Simulation summary

rubidium bromide (space group Pm-3m), +2% biaxial (001) strain at constant perpendicular cell length by HSE06@PBE -> calculated direct band gap 5.564 eV [observed: unstrained RbBr (NaCl structure, Fm-3m): band gap 7.51 eV]
InAl2Sb2As (space group Imm2) by HSE06@PBE -> calculated direct band gap 1.193 eV